* BaPt2Au4 [I4/mmm]: MACE-MPA-0 (machine-learned potential) formation enthalpy -0.33 eV/atom
* Ge3C [R-3m], biaxial ε∥ = +1.6%, (0001) plane: r2SCAN average volume per atom 17.7 Å³ per atom